Computed values

MS2 predicts that a neutral hafnium-on-lithium antisite defect (HfLi) in trigonal Li2HfF6 (P-31m, no. 162) (relative to the pure elements, supercell of 27 atoms) (remark: doubtful: it includes the strain energy of another functional's geometry) has a defect formation energy of 5.25 eV.
DFT-PBEsol gives a neutral Ni vacancy in NiCo2S4 (I41/amd) (28-atom cell, from the pure elements) a defect formation energy of 1.81 eV.
revPBE+D3(BJ) predicts that a neutral aluminum-site vacancy (VAl) (next to 2 Ag and 10 Al) in orthorhombic AgAl3 (Cmmm, no. 65) (Ag-rich case, periodic cell with 32 atoms) (remark: doubtful: it includes the strain energy of another functional's geometry) has a defect formation energy of 1.26 eV.
SevenNet-l3i5+D3(BJ) (machine-learned potential) predicts that a neutral iodine-on-selenium antisite defect (ISe) in monoclinic SbSeI (P21/c, no. 14) (relative to the pure elements, supercell of 36 atoms) has a defect formation energy of -0.01 eV.